Simulation summary

bare Mo(110), reaction MoO2Cl2 → MoO2Cl* + Cl* at a full inhibitor layer of ethanethiol (bound by EtSH → C2H5S* + ½ H2; 5.9 per nm²), 1.54 nm² cell
functional: r2SCAN+rVV10
remark: not checked against measurements
reaction energy with the products still adsorbed, referenced to the separated reactants: -2.04 eV

a shorted capacitor of wurtzite GaN (0001) between N-ended WN(0001) electrodes, 8 cation planes thick, NiAs-type WN strained to fit the film, abrupt single-domain model
functional: self-consistent HSE06 on r2SCAN+rVV10 geometries
remark: not checked against measurements; an electrode reconstructed; a hybrid is unreliable in the metal
internal electric field along the film normal (positive along the polarization): 0.6 MV/cm

SiO2F2²⁻ ion in water solution, singlet with a tetrahedral ligand arrangement
functional: ωB97M-V/SMD//B3LYP-D4 with no outer waters
intrinsic atomic orbital (IAO) charge of the Si atom: 1.85 e
average IAO charge per F ligand: -0.65 e
⟨q_IAO(O_oxo)⟩: -1.28 e

gas-phase reaction [La(SH)3]2 → 2 La(SH)3
functional: PBE0-D3(BJ)
remark: not checked against measurements
dissociation enthalpy at 298 K: 266.5 kJ/mol
reaction entropy at 298 K and 1 bar: 199 J/(mol K)

GaN(0001) surface with 75% of the surface Ga sites terminated by OH and 25% by H2O, band of the Ga-O stretch of OH bonded to Ga (mixed with the torsion of OH bonded to Ga; motion of the slab's own bonds; 10 modes per cell), simulation cell of 1.0 nm²
functional: r2SCAN+rVV10
remark: the slab has an unscreened polarization field
intensity-weighted centroid of the harmonic frequencies: 600 1/cm
harmonic wavenumber ν̃ of the deuterated analogue (D instead of H): 561 1/cm

bare TaC(100), etch step HBr(g) → Br (on 1 Ta) + H (on 1 C) (HBr breaking its H-Br bond), 1.29 nm² cell
functional: rev-vdW-DF2//r2SCAN+rVV10
remark: not checked against measurements
reaction energy relative to the separated reactants: -1.32 eV

metal-to-metal interface of fcc Rh(111) with an interfacial N dose of 7.1 × 10¹⁴ at/cm², bottom to top, close-packed rows parallel, leads twinned
functional: r2SCAN meta-GGA
remark: an idealized interface
net Bader charge per unit area of the N: -5.6 e/nm²

interfacial Mn in the Ru(0001)/β-Si3N4(0001) coincidence-lattice supercell, 1.58 nm² of interface per solute atom, surface cell ratio 25:3, relative rotation 30°, residual Si3N4 strain 2.6% / 2.6%
functional: r2SCAN meta-GGA
remark: not checked against measurements; an idealized interface, with no sites tried inside the Si3N4; includes a transfer of charge that parted faces wouldn't have
free-surface segregation energy of a solute from a substitutional site in bulk Ru to the Si3N4 fracture surface (negative if bound): -0.97 eV

(110) surface of germanium with every outermost atom terminated by a single hydrogen atom, etch step (*Ge)(*GeH)2GeH + H2O(g) + NH3(g) → (*Ge)(*GeH)2Ge(OH) + H2(g) + NH3(g) (H2O replacing H, with NH3 as the proton's relay), in-plane cell area of 1.36 nm²
functional: RPBE//r2SCAN+rVV10
remark: not checked against measurements
E_coads (both molecules before reaction, negative when bound): -0.16 eV
E(separated products) − E(separated reactants): 0.10 eV
reaction energy before product desorption (relative to isolated reactants): 0.09 eV
energy change on desorption of both gaseous product molecules: 0.01 eV

P21/c-phase HfO2 doped with scandium (6.25% of cations), with oxygen vacancies on 1.56% of oxygen sites for charge compensation and on another 1.56% without compensation, zero stress, one Hf30Sc2O62 special quasirandom structure (SQS)
functional: DFT-LDA
remark: not checked against measurements
minimum pseudocubic lattice parameter: 5.051 Å
intermediate pseudo-cubic cell parameter: 5.130 Å
largest of the three pseudocubic cell lengths: 5.209 Å

AlCl3 adsorbed on bare rutile SnO2(110), coverage 0.78 per nm², intact
functional: rev-vdW-DF2//r2SCAN+rVV10
remark: not checked against measurements; partly dissociated, with a bond stretched by over 18%; depends on the slab's thickness
adsorption energy per half Al2Cl6 molecule consumed, free Al2Cl6 as reference: -2.32 eV

β-silicon nitride, germanium-oxygen pair (Ge_{Si}–O_{i}), charge -1, spin 1/2, about C1 symmetry, nucleus: Si with 4 N at 1.72 to 1.75 Å, 2.98 Å from the atom with the most spin
functional: PBEsol on HSE06 geometries
remark: this charge is never the stable one
site spin magnetisation (Voronoi-cell integration): 0.001 electrons

InGaZnO4 (R3m) with Ta on 25% of the Zn sites (3.1×10²¹ cm⁻³), crystal with Ga and Zn in separate layers, periodic array of neutral dopants, at the undoped r2SCAN lattice, site symmetry m, no spin-orbit coupling
functional: HSE06 on r2SCAN geometries
remark: not checked against measurements; another form is close in energy, and other methods may prefer it
electron–dopant scattering potential (rms matrix element × cell volume) for states 1.12 Å⁻¹ apart and 2.69 eV from the band edge: 48 eV Å³

isolated Nb⁰–Os⁰ atom pair, collision: head-on, energy: CM frame, electronic state: lowest found
functional: scalar-relativistic MP2
remark: not checked against measurements; lacks spin-orbit coupling, which matters here
r_min at 100 eV: 1.147 Å

O interstitial in an amorphous In-Ga mixed oxide (In:Ga = 1:2 by moles of metal), charge 0, as a peroxide ion, with O bonded to Ga at 1.82 Å, and O bonded to Ga at 1.81 Å, Ga at 2.22 Å
functional: r2SCAN meta-GGA
remark: a learned potential made the glass
r(O–O): 1.536 Å
highest harmonic LVM wavenumber of the defect in a rigid host: 831 1/cm
average partial charge of that oxygen from Bader analysis: -0.71 e

ZrO2(-111) (monoclinic, hydroxylated, 4.5 bridging OH/nm²), loss peak (mostly the O-H stretch of OH bonded to two Zr; the higher in wavenumber of 2 such) in the infrared difference spectrum (after less before, reacting groups only, field normal to the surface, 20 cm-1 line width) of the step O-H* + HfCl4 → O-HfCl3* + HCl, simulation cell of 1.3 nm²
functional: r2SCAN+rVV10
remark: such values missed their lab check in r2SCAN+rVV10; the product may have lower forms
wave number (harmonic): 3779 1/cm